- rhombohedral Rh2Zn5 [R-3m, rhombohedral]: r2SCAN absorption of a small sphere in water (400 to 700 nm) 20 μm²/μm³, absorption of a small sphere in water (700 to 1350 nm) 5.6 μm²/μm³
- Fe2RuGa [P4/mmm]: r2SCAN field gradient Vzz (Fe) -5.21 ×10²¹ V/m², field gradient's asymmetry (Fe) 0.27, field gradient Vzz (Ru) -8.64 ×10²¹ V/m², field gradient's asymmetry (Ru) 0.00, quadrupole coupling size (Ru) 96.1 MHz, highest NQR line (Ru) 28.8 MHz